Q: What does DFT-PBE give for orthorhombic TiZrSi4(010) (space group Amm2, orthorhombic) (3.6 Å film)?
A: The E_vac − EF is 4.51 eV.